Computed values

high-pressure Ama2 lithium borohydride was studied in DFT (PBEsol), where its a-axis length equals 6.181 Å, its length of lattice vector b equals 5.612 Å and its lattice parameter c equals 5.564 Å. Within r2SCAN+D3(BJ), a P_S center (next to 2 Pt and 1 Zr) in ZrPt3S3Se5 [Pm] (1 in 6) is found to have an a-axis length of 6.252 Å, a length of lattice vector b of 3.686 Å, a lattice parameter c of 10.89 Å, an average distance from the dopant site to its 3 nearest neighbors of 2.485 Å and a relative change in volume per atom of -3.690 %.